r2SCAN predicts that a H interstitial in sphalerite-type CdTe (charge state -1) (remark: such values missed their lab check, which had only other elements) has an initial-state Cd 3d binding-energy shift from the perfect crystal (mean over 2 atoms 2.0 Å from the defect's centre) of -0.61 eV, an initial-state Cd 3d binding-energy shift from the perfect crystal (mean over 2 atoms 3.0 Å from the defect's centre) of -0.34 eV, an initial-state Te 3d binding-energy shift from the perfect crystal (one atom 3.3 Å from the defect's centre) of -0.60 eV, an initial-state Te 3d binding-energy shift from the perfect crystal (mean over 4 atoms 3.4 Å from the defect's centre) of -0.35 eV, an initial-state Te 3d binding-energy shift from the perfect crystal (one atom 3.5 Å from the defect's centre) of -0.23 eV and an initial-state Te 3d binding-energy shift from the perfect crystal (mean over 2 atoms 5.3 Å from the defect's centre) of -0.45 eV.